First-principles data

Compound & Space group & Functional & Plasma energy ħω_p [eV] & rms Fermi velocity ⟨v_F²⟩^(1/2) [×10⁵ m/s] & ρ0 × λ [×10⁻¹⁶ Ω m²] & Minimum plasma frequency [eV] & Maximum plasma frequency [eV] & Resistivity–mean free path product along the best axis [×10⁻¹⁶ Ω m²] \\
\hline
MnGeSe3 & R-3 & r2SCAN+rVV10 & 1.68 & 2.46 & 46.7 & 1.65 & 1.70 & 44.4 \\
AlAuHf₄N₂ & P6̄m2, #187 & r²SCAN & 3.60 & 5.08 & 20.4 & 2.01 & 4.18 & 15.5 \\
Rh₃Er₂Ge₅ & C2/c, #15 & r²SCAN & 2.33 & 2.85 & 29.3 & 2.11 & 2.57 & 22.6 \\
Al₂Pd₈Se & P4/mmm, #123 & r²SCAN & 2.92 & 4.35 & 29.5 & 2.83 & 3.10 & 27.7 \\